First-principles data

1. TiMoCN [P-3m1]: AM05 (remark: doubtful: it includes the strain energy of another functional's geometry) ΔEf -0.87 eV/atom
2. GeTe3 [P4/mmm]: MS-PBEl ΔEf 0.03 eV/atom
3. magnesium zinc tungsten phosphide MgZn2WP4 [I-42m]: r2SCAN meta-GGA ΔEf -0.20 eV/atom
4. lanthanum rhodium phosphide LaRhP [P6_3/mmc]: TM ΔEf -1.23 eV/atom
5. In2Ga4PBi5 [P3m1]: WC ΔEf 0.05 eV/atom
6. barium lanthanum zinc antimonide BaLaZn2Sb2 [P-3m1]: vdW-DF3-opt2 (remark: doubtful: it includes the strain energy of another functional's geometry) ΔEf -0.72 eV/atom
7. kesterite Ag2ZnSnS4: PET-OMat-S (machine-learned potential) ΔEf -0.41 eV/atom
8. ScLa2Zn3 [P4/mmm]: r2SCAN meta-GGA ΔEf -0.33 eV/atom